harmonic transition-state theory on RPBE//rev-vdW-DF2 run on H₂O₂(ads) → OOH(ads) + H(ads) on Rh(111) at an O precoverage of 11.9 nm⁻², 1.01 nm² cell finished: log10 of the forward rate constant in s⁻¹ at 200 °C = 1.4, log10 of the forward rate constant in s⁻¹ at 300 °C = 3.3, log10 of the forward rate constant in s⁻¹ at 400 °C = 4.7, log10 γ (reaction probability per gas-phase collision with the surface, no blocking by the layer, 300 °C) = -12.8
r²SCAN+rVV10 run on one phosphorus atom on suspended defect-free monolayer 1H-WSe₂ (remark: not checked against measurements) finished: further energy gain over its best ordinary site (at a site where it displaces an atom of the sheet, at coarser settings) = 2.15 eV
rev-vdW-DF2 run on SiH3CH3 adsorbed on Si-terminated Mo3Si(110) precovered with 3.7 PF3 per nm², 1.35 nm² cell (remark: the layer rearranges into a higher form than its reference, and a lower one may exist) finished: closest Si(ads)–Mo(surf) contact = 2.66 Å, shortest Si-Si bond length at the adsorbate/surface interface = 2.72 Å, closest H(ads)–Mo(surf) contact = 1.79 Å, C–H bond distance in the adsorbate = 1.10 Å, C–Si bond distance in the adsorbate = 1.88 Å, longest intra-adsorbate Si-H bond length = 1.73 Å
rev-vdW-DF2 on r²SCAN+rVV10 geometries run on phosphosilicate glass (P/Si molar ratio 0.125, simulated as Si₃₂P₄O₇₄), reaction P-O + CH3OH → P-OCH3 + H-O of one molecule with one P-O bond, at one 1.56 Å bond picked as typical, with the attacked P bonded to 4 O, and the leaving O to 1 P and 1 Si at an angle of 124° to the bond (remark: the same calculation in r2SCAN+rVV10 missed its lab check on reaction energies; the glass is a bond-switching model; the search may have missed a lower form) finished: overall reaction energy from the free gas molecule and guest-free glass to the product (negative if downhill) = 1.20 eV
optB86b-vdW run on HfSSe on SnS₂ with the S plane at the interface (S-Hf-Se upward), AbC BcA stacking, sites lettered from the bottom, anions in capitals, strained to a common lattice (remark: not checked against measurements) finished: Δφ (electrostatic potential in vacuum, above minus below) = 74.0 mV, interlayer shear phonon frequency with the layers treated as rigid = 12.9 cm-1, rigid-layer compressional mode frequency = 30.6 cm-1
RPBE run on NbN [Fm-3m], in hydrostatic tension (remark: not checked against measurements; in r2SCAN the structure is unstable, or nearly so, even before it's strained; earlier instabilities weren't tested) finished: σ_ideal in hydrostatic tension (true stress, first peak) = 47.2 GPa, average engineering linear strain at the stress maximum = 16 %
r²SCAN ΔSCF on r²SCAN+rVV10 geometries run on bare Mo(110) slab, Br atom (bonded to 3 Mo of the surface; one of 3 alike) of reacted SiBr4 (split into BrSi (on Mo) and 3 × Br (on Mo)), coverage 0.89 per nm² (remark: not checked against measurements; other products may be lower) finished: Br 3d5/2 BE shift (after adding the work function of the surface without adsorbates, reference: Br attached to Si in SiBr₄ vapor) = -2.26 eV, Br 3d5/2 BE shift, initial-state part (adsorbate-free surface WF added, reference: Br bonded to Si in gas-phase SiBr₄) = 0.58 eV, electronic relaxation part of the work-function-corrected bromine 3d5/2 XPS shift vs. Br attached to Si in SiBr₄ vapour (Φ of the adsorbate-free surface added) = -2.84 eV
HSE06 run on oxygen vacancy near the a-La₂O₃/a-HfO₂ interface, 0.4 Å into the amorphous La2O3 from interface 2, at a site bonded to 1 Hf + 3 La, Fermi level at the VBM of amorphous La2O3, against O2 molecules (remark: one site in one model; the defect moves or rebonds away from this site; a lower structure may be missing; not checked against measurements) finished: ΔEf, charge state +2 = -0.71 eV